{"compound": "supported Co cluster of 4 atoms on α-SiO2(101) (cristobalite) with 4.9 single SiOH/nm²", "system": "lowest-energy isomer identified, without surface reaction", "method": "r2SCAN+rVV10", "remark": "this method missed its lab check; rests on an intact structure that is metastable against reacting with the surface; the reference is hcp Co, though this method puts fcc lower", "energy per atom relative to the bulk metal [eV]": 2.65}
{"compound": "Fe_4 on β-Si3N4(10-10) (4.5 NH2 nm⁻² and 4.5 NH nm⁻²)", "system": "lowest-energy isomer identified, without surface reaction", "method": "r2SCAN+rVV10", "remark": "this method missed its lab check; an atom lies within the surface; rests on an intact structure that is metastable against reacting with the surface", "energy per atom relative to the bulk metal [eV]": 2.34, "per-atom atomisation energy of the adsorbed cluster into gas-phase atoms, leaving the clean slab [eV]": 2.55, "fragmentation energy into adsorbed clusters of 2 and 2 atoms [eV]": 3.23}
{"compound": "a 5-atom Rh cluster on hydroxylated monoclinic HfO2(-111), with 2.3 terminal OH and 2.3 bridging OH per nm²", "system": "lowest form found, unreacted with the surface", "method": "r2SCAN+rVV10", "remark": "this method missed its lab check", "energy per atom relative to the bulk metal [eV]": 2.17, "per-atom atomisation energy of the adsorbed cluster into gas-phase atoms, leaving the clean slab [eV]": 3.62}
{"compound": "2-atom Mo cluster on the bare m-ZrO2(-111) surface", "system": "lowest-energy isomer identified, without surface reaction", "method": "rev-vdW-DF2", "remark": "the same calculation in r2SCAN+rVV10 missed its lab check", "energy per atom relative to the bulk metal [eV]": 3.15, "per-atom atomisation energy of the adsorbed cluster into gas-phase atoms, leaving the clean slab [eV]": 3.61}